{"formula": "Al(CH3CH(CH2)CH3)(acac) adsorbed on Al/Cu-terminated θ-CuAl2(101)", "case": "acac: acetylacetonate", "xc": "rev-vdW-DF2", "shortest bond from adsorbate Al to surface Cu [Å]": 2.41, "shortest bond from adsorbate Al to surface Al [Å]": 2.96, "shortest bond from adsorbate O to surface Al [Å]": 1.92, "shortest bond from adsorbate C to surface Al [Å]": 2.11, "Al-C bond length within the adsorbate [Å]": 1.97, "longest C-C bond length within the adsorbate [Å]": 1.54}
{"formula": "AlH2I adsorbed on Al/Cu-terminated η2-CuAl(001) (axes b < c < a)", "xc": "rev-vdW-DF2", "shortest bond from adsorbate Al to surface Cu [Å]": 2.58, "shortest bond from adsorbate Al to surface Al [Å]": 2.70, "shortest bond from adsorbate H to surface Al [Å]": 1.72, "longest Al-H bond length within the adsorbate [Å]": 1.76, "Al-I bond length within the adsorbate [Å]": 2.52}